Calculations on the reaction O-H* + MoO2Br2 → O-MoO2Br* + HBr at a full inhibitor layer of acetic acid (bound by AcOH + OH* → C2H3O2* + H2O; 3.4 per nm²) on a-SiO2 with a surface OH coverage of 4.1 per nm² (in-plane cell area 1.45 nm², pressure of the gas 10 Pa) with transition-state theory on ωB97M-V//r2SCAN+rVV10 (remark: not checked against measurements; one patch of a glass that a learned potential made; the slab has a lower form; with estimated vibrations) yield a common logarithm of the net per-site reaction rate in s⁻¹ at 250 °C, competition from other reactions ignored of -6.8, a common logarithm of the net per-site reaction rate in s⁻¹ at 400 °C, competition from other reactions ignored of -5.5 and a common logarithm of the net per-site reaction rate in s⁻¹ at 550 °C, competition from other reactions ignored of -4.7.